Ti2Hf2O (space group P4/mmm), -1% axial strain in the [110] direction by HSE06 -> lowest zone-center optical phonon frequency (negative if imaginary) 128.9 cm-1
Cu2InGaS4 (space group I-4), +5.4% shear strain between [001] and [110] by PET-OMat-S (machine-learned potential) -> lowest zone-center optical phonon frequency (negative if imaginary) 69.93 cm-1
Au5Ta (space group Cmmm) by MACE-MPA-0 (machine-learned potential) (remark: doubtful: it relaxed to a cell whose proportions differ from the given one's by over 8%) -> lowest zone-center optical phonon frequency (negative if imaginary) 34.97 cm-1
FeSi (space group P6/mmm) by r2SCAN -> lowest zone-center optical phonon frequency (negative if imaginary) 201.0 cm-1